{"compound": "ordered Hf₀.₅Zr₀.₅O₂", "space_group": "Pc", "system": "Si_{Hf}-Oᵢ pair, an ordered alloy, in its lowest form at each charge", "method": "DFT-HSE06", "remark": "not checked against measurements", "charge-state -2 relaxation volume, Fermi level pinned to the valence band edge [Å³]": 7.7, "Ω_rel for q = -2 with E_F at the conduction-band minimum [Å³]": 4.2, "slope of defect formation energy vs. (001) biaxial tensile strain, charge state -2, Fermi level at VBM [meV/%]": 11, "∂E_form/∂ε for [100] uniaxial loading with free lateral relaxation, tensile strain positive, charge -2, Fermi energy at the VBM [meV/%]": 4}